Simulation summary

InGaZnO4 (amorphous, quench rate = 3 K/ps), O atom (bonded to 1 In, 1 Ga and 1 Zn; to 2 Ga and 1 Zn without the defect; 2.72 Å from the defect) at an O vacancy holding one H (charge +1; as H on metal; the missing O was bonded to 1 In, 1 Ga and 1 Zn; nearest metals In at 1.7 Å, Ga at 2.1 Å, Zn at 2.2 Å, Zn at 2.8 Å and Ga at 3.0 Å)
functional: r²SCAN
remark: not checked against measurements; a learned potential made the glass; without the cell's charged background, about 0.2 eV higher per unit of positive charge; with the core hole its sign may differ
ΔEB(O 1s, initial state) with respect to the pristine-film O average: -0.06 eV
initial-state ΔBE(O 1s) vs. the same atom without the defect: 0.34 eV